Calculated properties

r2SCAN+U predicts that cubic nickel titanium fluoride NiTiF<sub>6</sub> in Fm-3m has an average Bader volume of Ni of 8.7 Å³, an average Bader volume of Ti of 6.4 Å³ and an average Bader volume of F of 15.0 Å³.
DFT (r2SCAN) gives monoclinic intermetallic Ba<sub>2</sub>PdAu in P2<sub>1</sub>/m an average Bader volume of Ba of 29.9 Å³, an average Bader volume of Pd of 33.9 Å³ and an average Bader volume of Au of 35.6 Å³.
DFT (r2SCAN) predicts that tetragonal RuLaGeF in P4/nmm has an average Bader volume of La of 20.2 Å³, an average Bader volume of Ru of 18.7 Å³, an average Bader volume of Ge of 20.4 Å³ and an average Bader volume of F of 13.3 Å³.
r2SCAN+rVV10 gives tetragonal Y<sub>4</sub>CBi<sub>2</sub> in I4/mmm an average Bader volume of Y of 17.6 Å³, an average Bader volume of C of 18.2 Å³ and an average Bader volume of Bi of 48.0 Å³.